Simulation summary

## L12 TiCo3 in Pm-3m, cubic
DFT-PBEsol results
average Fermi velocity: 2.420 10⁵ m/s
largest on-site spin moment: 1.110 μ_B

## L12 Au3Ni
DFT-PBE results
average Fermi velocity: 4.791 10⁵ m/s

## rock-salt holmium nitride
DFT-PBEsol results
average Fermi velocity: 0.583 10⁵ m/s
largest on-site spin moment: 3.844 μ_B
expt.: ordered moment = 8.9 μB (rock salt, for Ho)

## ZrN (zirconium nitride) in P63/mmc, hexagonal
LDA (VWN) results
remark: doubtful
average Fermi velocity: 4.799 10⁵ m/s